DFT results

Mo2WS6, Cr_W in a sheet, 1 in 4
functional: WC
electron affinity (EA): 4.42 eV

HfNiGe [Pnma], (100) surface, 12.9 Å film
functional: r2SCAN+rVV10
vacuum work function: 4.71 eV

AlGa2BAs4(11-20) slab [R3m], 5.8 Å film
functional: DFT-PBEsol
electron affinity (EA): 4.56 eV

Bi5Sn2Ba4 [P-1], O_i^0, 33-atom cell
functional: SOGGA11
electronic density of states near the Fermi level (within about 0.4 eV): 0.460 states/eV per atom

Pt2ZrS6 [C2/m], atomically thin sheet, 2 layers
functional: DFT (LDA)
remark: doubtful: the cells may differ in a second way, such as a distortion that only some of them made, so their differences needn't come from the stated change
valence band maximum below the vacuum level: 6.18 eV

Ni2Ru5FeCo8 [I-42m]
functional: DFT-PBEsol
electronic density of states near the Fermi level (within about 0.4 eV): 1.456 states/eV per atom
DOS spin polarization near EF: -11.54 %
maximum local spin moment: 1.527 Bohr magnetons
formation energy referenced to the P-4m2 phases of Co4Fe3Ni and Co4Ru3Ni: 12.79 meV atom⁻¹

Ba2As3P3 [Cm]
functional: DFT-r2SCAN
harmonic average of the effective mass of holes over crystal directions: 0.642 m0
G_VRH: 23.42 GPa
Young's modulus (Voigt–Reuss–Hill average): 59.24 GPa
formation energy referenced to the C2/m phases of BaP3 and BaAs3: 37.30 meV atom⁻¹
polycrystalline Poisson's ratio ν (Hill average): 0.265
polycrystalline longitudinal sound velocity: 3.989 km/s

Cd4Pt4Si3Ge [Pm]
functional: PET-OMAD-S (machine-learned potential)
remark: doubtful: it relaxed to a cell whose proportions differ from the given one's by over 8%
cell volume per atom: 16.7 Å^3/atom

MgCu2SiSTe3 [Cm]
functional: DFT-PBEsol
unit-cell edge length a: 8.390 Å
lattice constant b: 8.374 Å
unit-cell edge length c: 6.939 Å
D_calc: 5.000 g cm⁻³
mean nearest-neighbour distance: 2.376 Å
conventional-cell β: 125.9 deg

Ca4H7F [P-43m]
functional: DFT-r2SCAN
harmonic average of the effective mass of holes over crystal directions: 0.404 m0
median energy of optical transitions: 7.146 eV
formation energy referenced to the Fm-3m phases of CaF2 and CaH2: 0.017 meV atom⁻¹

NbTaY2O8 [P1], F_O (site 3 of 8), 1 in 24
functional: DFT-r2SCAN
unit-cell edge length a: 3.988 Å
lattice constant b: 7.028 Å
unit-cell edge length c: 7.157 Å
mean nearest-neighbor distance dNN of the dopant site: 2.074 Å
volume change per atom: 0.490 %

Pd7Fe2 [Fmmm]
functional: HSEsol
net magnetic moment μ: 1.04 μ_B/atom